gaseous SbI2, name: antimony diiodide
functional: binary-encounter-Bethe (BEB) theory on Hartree-Fock orbitals with an ωB97M-V threshold
remark: this method missed its lab check
peak value of the total electron ionisation cross-section Q_ion: 15.3 Å²

F-43m SiGe with [Zn_Ge] = 1.5×10²¹ cm⁻³ (6.25% of Ge sites), ordered alloy, periodic array of neutral dopants, at the undoped r2SCAN lattice, no spin-orbit coupling
functional: r²SCAN
remark: not checked against measurements
shift caused by doping in the lowest of the levels split from the top of the valence band: -0.840 eV
lowest-sublevel spectral weight of the split valence band edge Ev: 12 %
dopant-induced energy shift of the second-lowest-lying state split from the valence-band edge: 0.378 eV
Bloch spectral weight of the second level of the split VBM in order of increasing energy: 86 %

hydroxylated alpha-Al2O3 (0001) carrying 15.3 × 10¹⁴ bridging OH/cm², band of the O-H stretch of OH bonded to Hf (one mode per cell) at the reacting site after the step O-H* + O-Hf(OH)3* → (O)2Hf(OH)2* + H2O (earlier: HfCl4 binds at O-H and loses Cl as HCl, then H2O replaces the grafted group's Cl with OH, releasing HCl (three times)), 1.4 nm² cell
functional: rev-vdW-DF2
remark: not checked against measurements; the product may have lower forms
out-of-plane IR intensity per cell: 44 km/mol

amorphous In-Ga oxide (In:Ga = 1:2), Ga atom (bonded to 5 O; 2.66 Å from the defect) at an O vacancy holding one H (charge +1; as H on metal; the missing O was bonded to 2 Ga; nearest metals Ga at 1.8 Å, Ga at 2.0 Å, Ga at 2.7 Å, In at 3.3 Å and In at 3.6 Å)
functional: HSE06 on r2SCAN geometries
remark: such values missed their lab check; a learned potential made the glass
⁷¹Ga quadrupolar coupling constant C_Q: 16.9 MHz